First-principles data

Co solute atom at the [001] symmetric tilt Σ5 (210) grain boundary in face-centred cubic Rh, solute concentration at the boundary of 1 atom/0.81 nm² by DFT-r2SCAN (remark: this method missed its lab check) => segregation energy from a substitutional site in bulk Rh (negative if bound) (most stable site) -0.26 eV